uncoated rutile-phase TiO2(110), ordered monolayer of the phosphonic acid C11H25O4P (R-PO(OH)2 → RPO3H* + H*, R = 11-hydroxyundecyl, H* on a surface anion), 3.49 molecules per nm², 2 per cell
functional: r2SCAN+rVV10 on rev-vdW-DF2 geometries
remark: this kind of calculation missed its lab check; sensitive to the slab's thickness; such changes were mostly too negative; protons moved, so the layer isn't quite the equation's product
change in work function after coating, taken as the vacuum-level step with band bending neglected: -1.64 eV

adsorbate-free monoclinic ZrO2(001) surface, ordered monolayer of the alcohol C12H26O (R-OH → RO* + H*, R = dodecyl, H* on a surface anion), 2.48 molecules per nm², 2 per cell
functional: rev-vdW-DF2
remark: this kind of calculation missed its lab check; such changes were mostly too negative; the surface may rebuild to a lower form; includes a rearrangement of the surface
change in work function after coating, taken as the vacuum-level step with band bending neglected: -0.85 eV

bare Ni(111) substrate, ordered monolayer of the thiol C6H6S (R-SH → RS* + ½ H2, R = phenyl), 3.85 molecules per nm², 2 per cell
functional: BEEF-vdW on rev-vdW-DF2 geometries
remark: this kind of calculation missed its lab check; such changes were mostly too negative; a ring has leant over, and binds through its carbons
work-function modification Δϕ due to the coating: -1.52 eV

bare Ru(0001) substrate, ordered monolayer of the phosphonic acid C12H11O3P (R-PO(OH)2 → RPO3H* + ½ H2, R = biphenyl-4-yl), 3.97 molecules per nm², 2 per cell
functional: rev-vdW-DF2
remark: this kind of calculation missed its lab check; such changes were mostly too negative
work-function modification Δϕ due to the coating: -2.44 eV

bare RuAl(110), ordered monolayer of the phosphonic acid C12H24F3O3P (R-PO(OH)2 → RPO3H* + ½ H2, R = 12,12,12-trifluorododecyl), 3.19 molecules per nm², 2 per cell
functional: BEEF-vdW on rev-vdW-DF2 geometries
remark: this kind of calculation missed its lab check; r2SCAN+rVV10's magnetism here may be an artefact; such changes were mostly too negative
work-function modification Δϕ due to the coating: -0.66 eV

bare Rh(111) substrate, ordered monolayer of the thiol C10H5F17S (R-SH → RS* + ½ H2, R = 1H,1H,2H,2H-perfluorodecyl), 2.3 molecules per nm², 1 per cell
functional: optB88-vdW on rev-vdW-DF2 geometries
remark: this kind of calculation missed its lab check; such changes were mostly too negative; noisy by about 0.05 eV
work-function modification Δϕ due to the coating: -0.22 eV

bare (110) surface of RuO2, ordered monolayer of the carboxylic acid C9H18O2 (R-COOH → RCOO* + H*, R = octyl, H* on a surface anion), 2.55 molecules per nm², 1 per cell
functional: BEEF-vdW on rev-vdW-DF2 geometries
remark: this kind of calculation missed its lab check; r2SCAN+rVV10's magnetism here may be an artefact; such changes were mostly too negative; without spin, though the layer may be magnetic
work-function modification Δϕ due to the coating: -0.97 eV

adsorbate-free monoclinic HfO2(001) surface, ordered monolayer of the carboxylic acid C7H5F9O2 (R-COOH → RCOO* + H*, R = 1H,1H,2H,2H-perfluorohexyl, H* on a surface anion), 2.53 molecules per nm², 2 per cell
functional: r2SCAN+rVV10 on rev-vdW-DF2 geometries
remark: this kind of calculation missed its lab check; such changes were mostly too negative; the surface may rebuild to a lower form; includes a rearrangement of the surface
change in work function after coating, taken as the vacuum-level step with band bending neglected: -1.31 eV

bare Au(111) substrate, ordered monolayer of the phosphonic acid C10H6F17O3P (R-PO(OH)2 → RPO3* + H2, R = 1H,1H,2H,2H-perfluorodecyl), 2.75 molecules per nm², 1 per cell
functional: rev-vdW-DF2
remark: this kind of calculation missed its lab check; such changes were mostly too negative; without the herringbone reconstruction
work-function modification Δϕ due to the coating: 1.82 eV

Si(111), with one OH on each top Si atom, ordered monolayer of the aminosilane C14H16F17NSi (O-H* + R-SiMe2(NMe2) → O-SiMe2R* + HNMe2, R = 1H,1H,2H,2H-perfluorodecyl), 2.61 molecules per nm², 1 per cell
functional: r2SCAN+rVV10 on rev-vdW-DF2 geometries
remark: this kind of calculation missed its lab check; such changes were mostly too negative
change in work function after coating, taken as the vacuum-level step with band bending neglected: 0.89 eV

bare (1-102)-oriented α-Al2O3 substrate, ordered monolayer of C6H6O (R-OH → RO* + H*, R = phenyl, H* on a surface anion), 4.11 molecules per nm², 2 per cell
functional: optB88-vdW on rev-vdW-DF2 geometries
remark: this kind of calculation missed its lab check; such changes were mostly too negative
change in work function after coating, taken as the vacuum-level step with band bending neglected: -0.21 eV

bare Re(0001) substrate, ordered monolayer of the phosphonic acid C4H11O3P (R-PO(OH)2 → RPO3H* + ½ H2, R = butyl), 3.81 molecules per nm², 1 per cell
functional: BEEF-vdW on rev-vdW-DF2 geometries
remark: this kind of calculation missed its lab check; such changes were mostly too negative
work-function modification Δϕ due to the coating: -2.37 eV

uncoated rutile-phase SnO2(110), ordered monolayer of the phosphonic acid C2H7O3P (R-PO(OH)2 → RPO3H* + H*, R = ethyl, H* on a surface anion), 2.33 molecules per nm², 1 per cell
functional: BEEF-vdW on rev-vdW-DF2 geometries
remark: this kind of calculation missed its lab check; sensitive to the slab's thickness; such changes were mostly too negative; protons moved, so the layer isn't quite the equation's product
change in work function after coating, taken as the vacuum-level step with band bending neglected: -1.29 eV

bare Pt(111) substrate, ordered monolayer of the carboxylic acid C9H18O2 (R-COOH → RCOO* + ½ H2, R = octyl), 5 molecules per nm², 1 per cell
functional: BEEF-vdW on rev-vdW-DF2 geometries
remark: this kind of calculation missed its lab check; such changes were mostly too negative
work-function modification Δϕ due to the coating: -2.02 eV

bare tetragonal SrTiO3(001), TiO2-ended, ordered monolayer of the sulfonic acid C8H18O3S (R-SO3H → RSO3* + H*, R = octyl, H* on a surface anion), 2.2 molecules per nm², 2 per cell
functional: r2SCAN+rVV10 on rev-vdW-DF2 geometries
remark: this kind of calculation missed its lab check; such changes were mostly too negative
change in work function after coating, taken as the vacuum-level step with band bending neglected: -0.01 eV

bare (10-10) surface of GaN, ordered monolayer of the thiol C11H22S (R-SH → RS* + H*, R = undec-10-enyl, H* on a surface anion), 2.43 molecules per nm², 2 per cell
functional: r2SCAN+rVV10 on rev-vdW-DF2 geometries
remark: this kind of calculation missed its lab check; such changes were mostly too negative
change in work function after coating, taken as the vacuum-level step with band bending neglected: -0.66 eV

bare Al(111) substrate, ordered monolayer of the carboxylic acid C3H6O2 (R-COOH → RCOO* + ½ H2, R = ethyl), 4.15 molecules per nm², 2 per cell
functional: BEEF-vdW on rev-vdW-DF2 geometries
remark: this kind of calculation missed its lab check; such changes were mostly too negative; a thicker slab binds a little more weakly
work-function modification Δϕ due to the coating: -1.54 eV

bare (100) surface of MgO, ordered monolayer of the amine C8H19N (R-NH2 → RNH2*, R = octyl), 3.25 molecules per nm², 2 per cell
functional: optB88-vdW on rev-vdW-DF2 geometries
remark: this kind of calculation missed its lab check; such changes were mostly too negative
change in work function after coating, taken as the vacuum-level step with band bending neglected: -1.33 eV

bare (110) surface of NiAl, ordered monolayer of the phosphonic acid C12H24F3O3P (R-PO(OH)2 → RPO3H* + ½ H2, R = 12,12,12-trifluorododecyl), 4.33 molecules per nm², 1 per cell
functional: optB88-vdW on rev-vdW-DF2 geometries
remark: this kind of calculation missed its lab check; such changes were mostly too negative; noisy by about 0.05 eV
work-function modification Δϕ due to the coating: -0.17 eV

Ge(111), with one H on each top Ge atom, ordered monolayer of the alkene C6H12 (Ge-H* + R-CH=CH2 → Ge-CH2CH2R*, R = butyl), 3.61 molecules per nm², 1 per cell
functional: BEEF-vdW on rev-vdW-DF2 geometries
remark: this kind of calculation missed its lab check; such changes were mostly too negative
change in work function after coating, taken as the vacuum-level step with band bending neglected: -0.71 eV

bare (10-10) surface of AlN, ordered monolayer of the phosphonic acid C12H24F3O3P (R-PO(OH)2 → RPO3H* + H*, R = 12,12,12-trifluorododecyl, H* on a surface anion), 4.32 molecules per nm², 2 per cell
functional: rev-vdW-DF2
remark: this kind of calculation missed its lab check; such changes were mostly too negative; protons moved, so the layer isn't quite the equation's product; the molecules pull a cation off the surface, and may etch it
change in work function after coating, taken as the vacuum-level step with band bending neglected: 0.58 eV

clean β-Ga2O3(010), ordered monolayer of C6H6O (R-OH → RO* + H*, R = phenyl, H* on a surface anion), 1.46 molecules per nm², 1 per cell
functional: rev-vdW-DF2
remark: this kind of calculation missed its lab check; such changes were mostly too negative; includes a rearrangement of the surface
change in work function after coating, taken as the vacuum-level step with band bending neglected: -0.18 eV

bare (100) surface of ZrN, ordered monolayer of the amine C18H39N (R-NH2 → RNH2*, R = octadecyl), 4.77 molecules per nm², 1 per cell
functional: BEEF-vdW on rev-vdW-DF2 geometries
remark: this kind of calculation missed its lab check; such changes were mostly too negative; its size may be too small, as electrons can leak through the layer
work-function modification Δϕ due to the coating: -0.80 eV

bare Cu(110) substrate, ordered monolayer of the thiol C4H10S (R-SH → RS* + ½ H2, R = butyl), 4.46 molecules per nm², 2 per cell
functional: rev-vdW-DF2
remark: this kind of calculation missed its lab check; without the metal adatoms that real thiolates bind; such changes were mostly too negative; a thicker slab binds a little more weakly
work-function modification Δϕ due to the coating: -0.47 eV

bare Ir(111), ordered monolayer of the sulfonic acid C4H10O3S (R-SO3H → RSO3* + ½ H2, R = butyl), 3.93 molecules per nm², 1 per cell
functional: optB88-vdW on rev-vdW-DF2 geometries
remark: this kind of calculation missed its lab check; such changes were mostly too negative; noisy by about 0.05 eV
work-function modification Δϕ due to the coating: -0.47 eV

bare w-ZnO(10-10), ordered monolayer of the thiol C11H25NS (R-SH → RS* + H*, R = 11-aminoundecyl, H* on a surface anion), 2.98 molecules per nm², 1 per cell
functional: r2SCAN+rVV10 on rev-vdW-DF2 geometries
remark: this kind of calculation missed its lab check; such changes were mostly too negative
change in work function after coating, taken as the vacuum-level step with band bending neglected: -0.85 eV

bare θ-TaN(0001), Ta termination, ordered monolayer of the thiol C12H26S (R-SH → RS* + ½ H2, R = dodecyl), 5.38 molecules per nm², 2 per cell
functional: rev-vdW-DF2
remark: this kind of calculation missed its lab check; such changes were mostly too negative
work-function modification Δϕ due to the coating: -2.55 eV

adsorbate-free hexagonal-phase La2O3(0001), ordered monolayer of the alcohol C4H10O (R-OH → RO* + H*, R = butyl, H* on a surface anion), 2.99 molecules per nm², 2 per cell
functional: BEEF-vdW on rev-vdW-DF2 geometries
remark: this kind of calculation missed its lab check; such changes were mostly too negative; includes a rearrangement of the surface
change in work function after coating, taken as the vacuum-level step with band bending neglected: -1.01 eV

bare Ta(110) substrate, ordered monolayer of the thiol C7H8S (R-SH → RS* + ½ H2, R = benzyl), 4.35 molecules per nm², 2 per cell
functional: BEEF-vdW on rev-vdW-DF2 geometries
remark: this kind of calculation missed its lab check; such changes were mostly too negative; a packing with broken molecules is lower, so the layer may not last
work-function modification Δϕ due to the coating: -1.81 eV

bare (100) surface of TiN, ordered monolayer of the phosphonic acid C6H2F5O3P (R-PO(OH)2 → RPO3H* + ½ H2, R = pentafluorophenyl), 3.2 molecules per nm², 2 per cell
functional: rev-vdW-DF2
remark: this kind of calculation missed its lab check; such changes were mostly too negative
work-function modification Δϕ due to the coating: 1.59 eV

bare Pd(111) substrate, ordered monolayer of the thiol C10H5F17S (R-SH → RS* + ½ H2, R = 1H,1H,2H,2H-perfluorodecyl), 3.81 molecules per nm², 1 per cell
functional: optB88-vdW on rev-vdW-DF2 geometries
remark: this kind of calculation missed its lab check; r2SCAN+rVV10's magnetism here may be an artefact; such changes were mostly too negative; noisy by about 0.05 eV
work-function modification Δϕ due to the coating: 0.15 eV

bare TiC(100), ordered monolayer of the carboxylic acid C5H10O2 (R-COOH → RCOO* + ½ H2, R = butyl), 3.57 molecules per nm², 1 per cell
functional: rev-vdW-DF2
remark: this kind of calculation missed its lab check; such changes were mostly too negative
work-function modification Δϕ due to the coating: -0.33 eV